Computed values

OFR2 run on HfCo₆Ge₄Si₂ (space group No. 149), Zn_Ge (site 1 of 3), 1 out of 12 (remark: doubtful: it includes the strain energy of another functional's geometry) finished: energy of substitution = 0.34 eV
MACE-MPA-0 (machine-learned potential) run on Al₆As₅Sb (space group No. 146), Sb_As× (site 2 of 3), 48-site supercell, all Δμ = 0 relative to the elemental phases finished: E_f = 0.78 eV